When Cd diffusion along the Σ5 (210)[001] symmetric tilt grain boundary in fcc Cu is calculated with RPBE (remark: the same calculation in r2SCAN missed its lab check; may depend on the cell's width), the energy penalty for Cd as an interstitial or interstitialcy relative to its most stable state there is 0.31 eV.